DFT results

Li2AgAsSe2S2 (Fmm2) / WC (remark: doubtful: it includes the strain energy of another functional's geometry) / enthalpy of mixing ΔH_mix from the I-42m end members Li2AgAsS4 and Li2AgAsSe4 2.948 meV atom⁻¹